Calculated properties

Formula  System  Theory  Remark  Result
the reaction AlH(MeCp)* → Al(MeCp)* + H* on Al-terminated D023-ZrAl3(110)  -  RPBE//rev-vdW-DF2  this method puts whole depositions too far uphill  surface reaction energy ΔE, each adsorbate in its own cell -0.11 eV
a-HfSiO₄  reaction Si-O + NH3 → Si-NH2 + H-O of one molecule with one Si-O bond, single site chosen for a low-energy product: bond length 1.59 Å, Si under attack bound to 4 O, departing O bound to 1 Si and 1 Hf with a bond angle of 103°  PBE0-D3(BJ) on r2SCAN+rVV10 geometries  the same calculation in r2SCAN+rVV10 missed its lab check on reaction energies; a learned potential made the glass; other bonds change too; the search is unsure in glasses with a metal  energy of reaction from the separated gas molecule and glass, negative when energetically favored -0.59 eV
Ru(101̄0) with 6.5 Cl/nm² on the terrace  etch step *RuO2 + *Cl → RuO2Cl(g) (the Ru is an adatom, and takes Cl from the terrace), 0.92 nm² slab cell  r2SCAN+rVV10  not checked against measurements; r2SCAN+rVV10's magnetism here may be an artefact  surface reaction energy before product desorption 0.33 eV
hydroxylated monoclinic ZrO₂(1̄11) with 2.3 terminal OH, 2.3 bridging OH and 2.3 H₂O per nm²  etch step *Zr + *OH + HF(g) + HF(g) → *Zr-F + HF(g) + H2O(g) (HF turning OH into H2O, with a second HF as the proton's relay), A_cell = 1.33 nm²  rev-vdW-DF2//r2SCAN+rVV10  not checked against measurements; the product is barely a minimum  energy change on forming the adsorbed products from the separated reactants -1.60 eV; E_des (both gaseous products together) 1.13 eV
Co(CO)* dissociation to Co* + CO* over Si-terminated CoSi₂(111)  -  RPBE//rev-vdW-DF2  this method puts whole depositions too far uphill  surface reaction energy ΔE, each adsorbate in its own cell 0.53 eV
otherwise clean Ge(001)-2×1  reaction SnH3* → SnH2* + H* (decomposition of an adsorbed fragment; the group's H moves to a surface Ge atom that is two bonds from its site, and its Sn atom bonds to a surface Ge atom that is two bonds from its site) at the two atoms of one dimer (Ge-SnH3 and Ge-H), 2.56 nm² cell  RPBE//r2SCAN+rVV10  not checked against measurements; a state with two lone dangling bonds may have a lower, spin-polarized form  ΔE_rxn -0.03 eV
elementary step CH₃CH₂I* → C₂H₅* + I* on PF₃-covered Mo(110) with 3.6 preadsorbed PF₃ per nm²  slab cell with a surface area of 1.12 nm²  rev-vdW-DF2  not checked against measurements  surface reaction energy ΔE, each adsorbate in its own cell -2.03 eV
c-[CCH(O)CH₂CH₂CHCHCH₂CH₂]* + O* → c-[CCH(O)CH₂CH₂CCHCH₂CH₂]* + OH* on Rh(100)  -  RPBE//rev-vdW-DF2  not checked against measurements  surface reaction energy ΔE, each adsorbate in its own cell -0.30 eV